Computed values

Crystal	Space group	Theory	Calculated least direct gap [eV]	Calculated band gap with spin-orbit coupling [eV]	Density [g/cm³]	Energy above competing phases [meV/atom]
PbSc2O4	No. 62	B3LYP	4.46	3.68	6.53	118